DFT results

HSE06 on r²SCAN+rVV10 geometries predicts that wurtzite GaN doped with Hf (18.8% of cation sites), charge-compensated by cation vacancies (6.25% of cation sites) (stress-free, one quasi-random Ga36Hf9N48 cell, uniform polarization reversal through the layered hexagonal structure) has a theoretical E_g (at the transition state) of 2.68 eV.

HSE06 on r²SCAN+rVV10 geometries predicts that polar orthorhombic (Pca21) HfO2 (stress-free, uniform polarization reversal with the polar and spacer layers swapping roles) (remark: another path to the same state is lower) has a theoretical E_g (at the transition state) of 6.91 eV.